{"compound": "CuCsBrF₂", "space_group": "Cmcm", "method": "r2SCAN+U", "number of electrons in occupied 5p states per Cs atom": 6.0, "DOS-weighted average of E − E_VBM over occupied Cs 5p states [eV]": -6.05, "number of electrons in occupied 3d states per Cu atom": 9.2, "DOS-weighted average of E − E_VBM over occupied Cu 3d states [eV]": -3.71, "number of electrons in occupied 4p states per Br atom": 5.6, "DOS-weighted average of E − E_VBM over occupied Br 4p states [eV]": -1.31}